Calculated properties

## Ca5GeSb2 in Pnma
r2SCAN+rVV10 results
closest Ca–Ge contact distance: 2.91 Å
closest Ca–Sb contact distance: 3.23 Å

## Cu2HfS2Te in C2/m
r²SCAN results
closest Cu–S contact distance: 2.31 Å
closest Hf–S contact distance: 2.41 Å
closest Cu–Te contact distance: 2.56 Å

## CsRbZn2Sb2 in P-3m1
r2SCAN+rVV10 results
closest Zn–Sb contact distance: 2.62 Å
closest Rb–Zn contact distance: 3.81 Å
closest Cs–Sb contact distance: 3.98 Å

## intermetallic Y3PtSn3 in C2/m
r²SCAN results
closest Pt–Sn contact distance: 2.66 Å
nearest-neighbour Sn–Sn distance: 2.97 Å
closest Y–Sn contact distance: 3.03 Å
closest Y–Pt contact distance: 3.11 Å

## Ba2BiEu2OSb in I4mm
r2SCAN+rVV10 results
closest Eu–O contact distance: 2.50 Å
closest Ba–O contact distance: 2.92 Å
closest Eu–Sb contact distance: 3.39 Å
closest Eu–Bi contact distance: 3.44 Å

## LaPuH5 (lanthanum plutonium hydride) in Cc
r²SCAN results
closest Pu–H contact distance: 2.28 Å
nearest-neighbour H–H distance: 2.31 Å
closest La–H contact distance: 2.36 Å

## RbEu2Cl6 (rubidium europium chloride) in P-31m
r2SCAN+rVV10 results
closest Eu–Cl contact distance: 2.77 Å
closest Rb–Cl contact distance: 3.25 Å

## Au4InSb (gold indium antimonide) in Cm
r²SCAN results
closest Au–Sb contact distance: 2.71 Å
nearest-neighbour Au–Au distance: 2.73 Å
closest Au–In contact distance: 2.85 Å

## Ba6N6OTc2 in R-3
r²SCAN results
closest Tc–N contact distance: 1.80 Å
closest Ba–O contact distance: 2.72 Å

## BaNi5Si2 (barium nickel silicide) in Immm
r²SCAN results
closest Ni–Si contact distance: 2.24 Å
closest Ba–Ni contact distance: 3.24 Å

## intermetallic Sr2MgPd3Al4 in P-4m2
r²SCAN results
closest Pd–Al contact distance: 2.56 Å
closest Mg–Al contact distance: 2.71 Å
closest Sr–Al contact distance: 3.31 Å

## Ba2MoO5 (barium molybdenum oxide) in I4mm
r²SCAN results
closest Mo–O contact distance: 1.75 Å
closest Ba–O contact distance: 2.66 Å

## KMnHfS3 (potassium manganese hafnium sulfide) in Cmcm
r²SCAN results
closest Mn–S contact distance: 2.32 Å
closest Hf–S contact distance: 2.61 Å
closest K–S contact distance: 3.18 Å

## CaTaN2 (calcium tantalum nitride) in R-3m
r²SCAN results
closest Ta–N contact distance: 2.17 Å
closest Ca–N contact distance: 2.42 Å

## intermetallic BaMg2Sn4 in Immm
r²SCAN results
closest Mg–Sn contact distance: 2.91 Å
nearest-neighbour Sn–Sn distance: 2.92 Å
closest Ba–Sn contact distance: 3.68 Å

## intermetallic TiTaMn4 in F-43m
r²SCAN results
nearest-neighbour Mn–Mn distance: 2.43 Å
closest Ta–Mn contact distance: 2.85 Å
closest Ti–Mn contact distance: 2.85 Å

## C18H17FO4 in P-1
r2SCAN+rVV10 results
closest C–H contact distance: 1.08 Å
closest C–O contact distance: 1.24 Å
nearest-neighbour C–C distance: 1.35 Å
closest C–F contact distance: 1.35 Å

## BGeNb4 in P4/mcc
r²SCAN results
closest Nb–B contact distance: 2.44 Å
nearest-neighbour Ge–Ge distance: 2.55 Å

## Cl3CoF4 in P-1
r2SCAN+U+rVV10 results
closest Co–F contact distance: 1.79 Å
nearest-neighbour Cl–Cl distance: 1.97 Å

## La3Ni3Si2 (lanthanum nickel silicide) in Pnma
r²SCAN results
closest Ni–Si contact distance: 2.30 Å
closest La–Ni contact distance: 2.67 Å

## Mn2Pd9Al in P4/mmm
r²SCAN results
closest Pd–Al contact distance: 2.72 Å
nearest-neighbour Pd–Pd distance: 2.72 Å
closest Mn–Pd contact distance: 2.76 Å

## C8H9N3O in P-1
r2SCAN+rVV10 results
closest C–H contact distance: 1.08 Å
closest C–N contact distance: 1.16 Å
closest C–O contact distance: 1.23 Å
nearest-neighbour C–C distance: 1.35 Å

## Tl2AcBiS4 in P2/m
r2SCAN+rVV10 results
closest Bi–S contact distance: 2.85 Å
closest Ac–S contact distance: 2.96 Å
closest Tl–S contact distance: 3.19 Å

## C20H20CdN2O8 in P-1
r2SCAN+rVV10 results
closest H–O contact distance: 0.98 Å
closest H–C contact distance: 1.08 Å
closest C–O contact distance: 1.24 Å
closest N–C contact distance: 1.34 Å
nearest-neighbour C–C distance: 1.38 Å
closest Cd–O contact distance: 2.30 Å